Computed values

We ran r²SCAN+rVV10 on FeW4(N3)23NF [P1] and found that its formation energy is 0.5 eV per atom.